yttrium nickel silicide (Y2NiSi) [No. 38] | DFT-r2SCAN | E_f -0.66 eV per atom
Ba3La2UP6 [C2/m] | r2SCAN+rVV10 | electron DOS mass m_de 8.1 m₀ | N_c at 300 K 5.8e+20 per cm³ | spacing of the two lowest CBs 0.01 eV | effective mass (holes) 1.5 m₀ | density-of-states mass m_d* for holes 2.8 m₀ | effective DOS N_v (T = 300 K) 1.2e+20 per cm³